Within PBE+D3(BJ), BaGe in Cmcm (-2% uniaxial strain along [100]) is found to have a calculated band gap of 0.00 eV.
Within PBE, α-AlPO4 is found to have a calculated smallest direct gap of 5.633 eV.